Calculated properties

ZnSc6Se5 in C2/m | r2SCAN | ΔH_f -1.58 eV per atom